the reaction N2H4* → 2 NH2* on Ir(211) precovered with 1.6 (MeCp) per nm² (periodic surface cell of 1.82 square nanometres) was studied in r2SCAN+rVV10//rev-vdW-DF2 (remark: the same calculation in rev-vdW-DF2 missed its lab check on clean surfaces' barriers; any barrier to entering the layer is left out), where its ETS relative to the gas-phase reactant equals -1.63 eV.
the reaction Cu(hfac)2* → Cu(CF3C(O)CC(CF3)O)(hfac)* + H* on Al-terminated θ-CuAl2(001) precovered with 1.6 CH3CH(CH2)CH3 per nm² (1.83 nm² cell, hfac: hexafluoroacetylacetonate) was studied in RPBE//rev-vdW-DF2 (remark: the layer has a lower arrangement that the search missed; the surface itself rearranges; the layer rearranges into a lower form than its reference), where its ETS relative to the gas-phase reactant equals 0.18 eV and its transition-state energy relative to that on the clean surface, both referenced to the gas phase equals 1.13 eV.
the reaction MoOCl4* → MoCl4* + O* on Mo(110) precovered with 5.3 NH per nm² (1.12 nm² cell) was studied in RPBE//rev-vdW-DF2 (remark: the layer rearranges into a higher form than its reference, and a lower one may exist; any barrier to entering the layer is left out), where its ETS relative to the gas-phase reactant equals -3.13 eV.
Within r2SCAN+rVV10//rev-vdW-DF2, MoCl5(ads) → MoCl4(ads) + Cl(ads) on tetragonal MoSi2(112) (Si termination, Cl precoverage 4.8 nm⁻²) (periodic surface cell of 1.24 square nanometres) (remark: the same calculation in rev-vdW-DF2 missed its lab check on clean surfaces' barriers; the surface itself rearranges; the layer rearranges into a higher form than its reference, and a lower one may exist) is found to have an ETS relative to the gas-phase reactant of -1.02 eV and a transition-state energy relative to that on the clean surface, both referenced to the gas phase of 2.77 eV.